Calculated properties

At the hybrid DFT (HSE06) level, Si on Hf's site next to Ti on Hf's site in HfO2 in Pca21 (charge +1, spin 1/2, about C1 symmetry, nucleus: Hf with 7 O at 2.00 to 2.58 Å, 2.58 Å from the atom with the most spin) (remark: a lower, rearranged state exists; the electron may be partly the host's own) shows a spin density integrated over the atom's Voronoi cell of -0.004 electrons and a d-orbital spin population in the atom's PAW sphere of -0.004 electrons.